DFT-LDA run on Mo1 N2 Nb1 in P-31m finished: near-Fermi-level density of states (DOS, window half-width ≈ 0.4 eV) = 0.428 states/eV per atom
r²SCAN run on ZrTiPdIn in P4mm, neutral Zr-on-In antisite, 32-atom cell finished: near-Fermi-level density of states (DOS, window half-width ≈ 0.4 eV) = 1.023 states/eV per atom
r²SCAN run on CsCl-type FeSi, lead at the silicon position, site fraction 1/16 (remark: doubtful: the average over energy may be far from the value at the Fermi level itself, and can even change the other way) finished: near-Fermi-level density of states (DOS, window half-width ≈ 0.4 eV) = 0.480 states/eV per atom
r²SCAN run on D03 Mn3Si finished: near-Fermi-level density of states (DOS, window half-width ≈ 0.4 eV) = 0.622 states/eV per atom, degree of spin polarisation around EF = -39.10 %, largest atomic spin magnetic moment = 1.696 μB; vs measured: ordered moment 2 μB (Heusler type, for Mn, Mn I site, approximate)
r²SCAN run on Mo3 Te8 Ti1 in Pmm2, antimony at the tellurium position (site 3 of 4), site fraction 1/16 finished: near-Fermi-level density of states (DOS, window half-width ≈ 0.4 eV) = 0.443 states/eV per atom
rev-vdW-DF2 run on Rb2PdF5 in P4/mmm finished: near-Fermi-level density of states (DOS, window half-width ≈ 0.4 eV) = 0.085 states/eV per atom
r2SCAN+rVV10 run on Al1 Pt3 in P4/mbm finished: near-Fermi-level density of states (DOS, window half-width ≈ 0.4 eV) = 0.509 states/eV per atom
optPBE-vdW run on Al1 Au5 Pd6 in Immm, neutral vacant palladium site (next to 2 Al, 6 Au and 5 Pd), 24 atoms/cell finished: near-Fermi-level density of states (DOS, window half-width ≈ 0.4 eV) = 0.405 states/eV per atom